{"formula": "initially clean Si(100)-p(2×2) with buckled dimers after adsorption of 3.4 N atoms per nm²", "case": "1.18 nm^2 surface supercell", "xc": "r2SCAN+rVV10", "remark": "a rebuilt layer, which a real surface needn't reach; from a provisional projection", "average back-bond ICOHP to Si before surface modification (bonds that stay intact, surface Si that receives 1 added N) [eV]": -5.28, "mean ICOHP of the intact Si–Si back bonds after modification, for surface Si bonded to 1 added N [eV]": -5.41}